Simulation summary

compound & space group & system & functional & calculated E_gap [eV] \\
\hline
NiNbTiSi3 & Amm2, #38 & - & DFT (LDA) & 0.00 \\
VInBaF6 & P3m1, #156 & spins up-up-down & HSE12 & 3.82 \\
ordered Na0.5Li0.5NbTe2 & P-3m1, #164 & - & hybrid DFT (HSE06) & 0.84 \\
CSe2 & Pbcn & - & PBEsol+D3 & 2.39 \\